Compound	Case	Method	Remark	¹⁷O C_Q [MHz]
amorphous InGaZnO4 (a-InGaZnO4)	O atom (bonded to 1 In, 1 Ga and 2 Zn; 3.02 Å from the defect) at an O vacancy (charge 0; the missing O was bonded to 1 Ga and 3 Zn; nearest metals Ga at 1.5 Å, Zn at 1.5 Å, Zn at 2.6 Å, Zn at 2.7 Å and Ga at 3.6 Å)	HSE06 on r2SCAN geometries	such values missed their lab check; a learned potential made the glass	3.42